Computed values

1. Sc3V3Tl2C2 (P-4m2), +0.5% biaxial strain in the (110) plane: PET-OMat-S (machine-learned potential) strain energy per atom 0.591 meV atom⁻¹, average in-plane stress (σ$_{xx}$ + σ$_{yy}$)/2 (tensile > 0) 1.153 GPa
2. SnPtS4, sheet, +2.4% biaxial strain in its plane: DFT-PBE strain energy per atom 13.13 meV atom⁻¹, average in-plane stress (tensile positive) 2.169 N/m
3. TaTiS$_{2}$Te$_{2}$, sheet, isotropic in-plane strain of -2%: SevenNet-l3i5 (machine-learned potential) strain energy per atom 5.971 meV atom⁻¹, average in-plane stress (tensile positive) -1.377 N/m
4. In2GaPAs2 (Cm), +1% biaxial strain in the (001) plane: r2SCAN+D4 strain energy per atom 1.807 meV atom⁻¹, average in-plane stress (σ$_{xx}$ + σ$_{yy}$)/2 (tensile > 0) 1.135 GPa
5. ordered Ta$_{0.5}$Nb$_{0.5}$N (P$\bar{6}$m2), +3.6% [1$\bar{1}$00]/[0001] shear strain: PET-OMAD-S (machine-learned potential) strain energy per atom 8.107 meV atom⁻¹, τ 6.949 GPa
6. Fe4AsP (P4mm), -2.4% biaxial strain in the (001) plane: DFT-PBEsol (remark: doubtful) strain energy per atom 11.72 meV atom⁻¹
7. AlBNP (P$\bar{6}$m2), uniaxial strain ε = -1.5% along [11$\bar{2}$0]: PBE+D3(BJ) strain energy per atom 3.918 meV atom⁻¹, uniaxial stress (tension positive) -5.929 GPa
8. hexagonal cadmium sulfide, biaxial ε$_{∥}$ = +2%, (0001) plane: DFT-PBE strain energy per atom 5.896 meV atom⁻¹, average in-plane stress (σ$_{xx}$ + σ$_{yy}$)/2 (tensile > 0) 1.756 GPa